First-principles data

| crystal | system | functional | remark | initial-state contribution to the O 1s binding energy shift from the average over O atoms in the defect-free film [eV] | change in the atom's initial-state O 1s binding energy on introducing the defect [eV] |
|---|---|---|---|---|---|
| a-InGaZnO₄ | O atom (bonded to 2 Ga and 1 Zn; 3.89 Å from the defect) at an O vacancy (charge 0; the missing O was bonded to 2 Ga and 2 Zn; nearest metals Ga at 1.4 Å, Zn at 1.6 Å, Zn at 2.3 Å, Ga at 2.4 Å and Zn at 3.5 Å) | r²SCAN | not checked against measurements; a learned potential made the glass; with the core hole its sign may differ | 0.42 | 0.05 |
| amorphous In-Ga-Zn oxide (In:Ga:Zn = 5:1:6) | O atom (bonded to 1 In and 3 Zn; 3.00 Å from the defect) at an O vacancy holding one H (charge +1; as H on metal; the missing O was bonded to 1 In and 3 Zn; nearest metals Zn at 1.8 Å, In at 2.1 Å, Zn at 2.4 Å, Zn at 2.4 Å and In at 3.6 Å) | r²SCAN | not checked against measurements; a learned potential made the glass; without the cell's charged background, about 0.2 eV higher per unit of positive charge; with the core hole its sign may differ | 0.39 | 0.07 |